Simulation summary

WSi2 (No. 139), randomly distributed C interstitials, 5.8 defects per 100 lattice sites, static lattice, directionally averaged by LDA + Kubo-Greenwood on PBEsol geometries (remark: not checked against measurements; the true value may be far higher, owing to localization; the host has few or slow carriers, so it may be off severalfold; the interstitials may not be on their most stable site; another site could change it twofold or more) → ρ0 263 micro-ohm cm, ratio of residual resistivity ρ0 to defect content 45 μΩ cm per % of sites
W (No. 229), randomly distributed O interstitials, 6.0 defects per 100 lattice sites, static lattice, directionally averaged by PBEsol + Kubo-Greenwood (remark: not checked against measurements; spin-orbit coupling, which is left out, would probably raise it) → ρ0 49.6 micro-ohm cm, ratio of residual resistivity ρ0 to defect content 8.3 μΩ cm per % of sites
ZrSi (No. 63), disorder due to antisite defects, chemical long-range order 0.75 on a scale from 0 for random to 1 for ordered, stationary atoms, mean over directions by PBEsol + Kubo-Greenwood (remark: not checked against measurements; the lattice partly rebuilt itself on relaxing; a cell changed shape, which a film might not allow) → ρ0 178 micro-ohm cm
ZrAl (No. 63), randomly distributed substitutional Al on Zr sites, c = 6.2/100 per lattice site, or 12% relative to Zr sites only, static ions, directional average by PBEsol + Kubo-Greenwood (remark: not checked against measurements) → ρ0 140 micro-ohm cm, ratio of residual resistivity ρ0 to defect content 22 μΩ cm per % of sites
Rh (No. 225), randomly distributed B interstitials, 5.8 defects per 100 lattice sites, static lattice, directionally averaged by PBEsol + Kubo-Greenwood (remark: not checked against measurements) → ρ0 8.5 micro-ohm cm, ratio of residual resistivity ρ0 to defect content 1.5 μΩ cm per % of sites
MoSi2 (No. 139), randomly distributed substitutional P on Si sites, c = 5.8/100 per lattice site, or 9% relative to Si sites only, static ions, directional average by LDA + Kubo-Greenwood on PBEsol geometries (remark: not checked against measurements; over 15% unsure, as the sampled cells differ; the extrapolation to zero broadening is over 20% unsure; the host has few or slow carriers, so it may be off severalfold) → ρ0 38.1 micro-ohm cm, ratio of residual resistivity ρ0 to defect content 6.5 μΩ cm per % of sites
Ta2N (No. 164), randomly distributed substitutional Cl on N sites, c = 3.0/100 per lattice site, or 9% relative to N sites only, static ions, directional average by LDA + Kubo-Greenwood on PBEsol geometries (remark: not checked against measurements; many defects may have changed form on relaxing) → ρ0 57.0 micro-ohm cm, ratio of residual resistivity ρ0 to defect content 19 μΩ cm per % of sites
PtAl (No. 198), disorder due to antisite defects, chemical long-range order 0.75 on a scale from 0 for random to 1 for ordered, stationary atoms, mean over directions by LDA + Kubo-Greenwood on PBEsol geometries (remark: not checked against measurements; the host has few or slow carriers, so it may be off severalfold; spin-orbit coupling, which is left out, would probably raise it) → ρ0 146 micro-ohm cm
NiSi2 (Fm-3m), randomly placed Si vacancies, 5.8 per 100 lattice sites, or 9% of the Si sites, atoms at rest, averaged over directions by PBEsol + Kubo-Greenwood (remark: not checked against measurements) → ρ0 73.9 micro-ohm cm, ratio of residual resistivity ρ0 to defect content 13 μΩ cm per % of sites
NiAl (Pm-3m), randomly placed interstitial C atoms, 6.1 per 100 lattice sites, begun on the site that a DFT search chose, atoms at rest, averaged over directions by LDA + Kubo-Greenwood on PBEsol geometries (remark: not checked against measurements; the interstitials may not be on their most stable site; another site could change it twofold or more; many interstitials left their starting site; a cell changed shape, which a film might not allow; not fully relaxed) → ρ0 71.1 micro-ohm cm, ratio of residual resistivity ρ0 to defect content 12 μΩ cm per % of sites
non-crystalline Rh80P20, prepared by melt quenching, static atoms by PBEsol + Kubo-Greenwood (remark: the same calculation in r2SCAN missed its lab check on glasses; a learned potential made the glass) → zero-temperature resistivity 96.0 micro-ohm cm
RhAl (No. 221), Rh lattice sites left vacant at random, c = 2.8/100 per lattice site, or 6% relative to Rh sites only, static ions, directional average by r2SCAN + Kubo-Greenwood on PBEsol geometries (remark: not checked against measurements; the extrapolation to zero broadening is over 20% unsure) → ρ0 33.0 micro-ohm cm, ratio of residual resistivity ρ0 to defect content 12 μΩ cm per % of sites